MoAl2 [Cmcm]; r2SCAN; maximum ρλ over the transport axes: 46.6 ×10⁻¹⁶ Ω m²
Zr3NiIr2In2Al [Amm2]; r2SCAN; maximum ρλ over the transport axes: 83.9 ×10⁻¹⁶ Ω m²
Ni3Cu3Zn2 [Pmmm]; r2SCAN; maximum ρλ over the transport axes: 12.8 ×10⁻¹⁶ Ω m²
Li3Au4Al [I4/mmm]; r2SCAN; maximum ρλ over the transport axes: 10.4 ×10⁻¹⁶ Ω m²
HfTi3Ru2 [P4/mmm]; r2SCAN; maximum ρλ over the transport axes: 18.8 ×10⁻¹⁶ Ω m²
CaB2C [P42/mbc]; r2SCAN; maximum ρλ over the transport axes: 78.5 ×10⁻¹⁶ Ω m²
Zr4W3 [P6/mmm]; r2SCAN; maximum ρλ over the transport axes: 14.7 ×10⁻¹⁶ Ω m²
NbZn3Al3 [R-3m]; r2SCAN; maximum ρλ over the transport axes: 21.1 ×10⁻¹⁶ Ω m²
V2Ru3Pt [I41/amd]; r2SCAN; maximum ρλ over the transport axes: 12.7 ×10⁻¹⁶ Ω m²
Ba2PtAg3In4 [P-4m2]; r2SCAN; maximum ρλ over the transport axes: 27.7 ×10⁻¹⁶ Ω m²
Hf2TiFe2Pd2As4 [Pm]; r2SCAN; maximum ρλ over the transport axes: 197 ×10⁻¹⁶ Ω m²; spin polarization of the current: -32 %
CaCuZnSn2 [I-4m2]; r2SCAN; maximum ρλ over the transport axes: 32.4 ×10⁻¹⁶ Ω m²
Y6Ru2In [Immm]; r2SCAN; maximum ρλ over the transport axes: 47.7 ×10⁻¹⁶ Ω m²
Ca3Pd7Bi4 [C2/m]; r2SCAN; maximum ρλ over the transport axes: 34.7 ×10⁻¹⁶ Ω m²
Ho5Ir3 [P63/mcm]; r2SCAN; maximum ρλ over the transport axes: 34.2 ×10⁻¹⁶ Ω m²
CaGaSi [P-6m2]; r2SCAN; maximum ρλ over the transport axes: 29.1 ×10⁻¹⁶ Ω m²